Computed values

Mg12Cu2Zn7 [P-3]; r2SCAN; formation energy: -0.05 eV per atom